## YbCoNiSi2 [F222, orthorhombic]
HSEsol results
remark: doubtful: it includes the strain energy of another functional's geometry
energy of mixing from YbNi2Si2 and YbCo2Si2 in the I4/mmm structure: -20.01 meV/atom

## Yb2Co3NiSi4 [C222, orthorhombic]
TM results
remark: doubtful: it includes the strain energy of another functional's geometry
energy of mixing from YbNi2Si2 and YbCo2Si2 in the I4/mmm structure: 5.118 meV/atom

## Yb2CoNi3Si4 [C222, orthorhombic]
AM05 results
remark: doubtful: it includes the strain energy of another functional's geometry
energy of mixing from YbNi2Si2 and YbCo2Si2 in the I4/mmm structure: 10.19 meV/atom